{"formula": "Ru", "sg": "P6₃/mmc, no. 194", "case": "ordered substitutional alloy with Sn occupying 1/16 of the Ru sites, P-6m2 Ru₁₅Sn cell, zero net charge, [0001] tensile loading, transverse and shear stresses relaxed", "xc": "r²SCAN", "remark": "run without spin, though a magnetic state lies lower at the highest stress", "[2-1-10] lateral strain at a longitudinal tensile strain of 1% [%]": -0.2, "[2-1-10] lateral strain at a longitudinal tensile strain of 2.5% [%]": -0.6, "[2-1-10] lateral strain at a longitudinal tensile strain of 5% [%]": -1.1, "[2-1-10] lateral strain at a longitudinal tensile strain of 7.5% [%]": -1.5, "[2-1-10] lateral strain at a longitudinal tensile strain of 8.8% [%]": -1.7, "[2-1-10] lateral strain at a longitudinal tensile strain of 10% [%]": -2.0}